Formula, Space group, System, Theory, Heat of solution of barium on the gold sublattice [eV], Solution energy of Ba on the Au site at saturation [eV], Misfit volume of substitutional barium on the gold sublattice [Å³]
intermetallic AgAu₂, "Immm, #71", isolated Ba impurity, r2SCAN, 0.27, 2.98, 22.8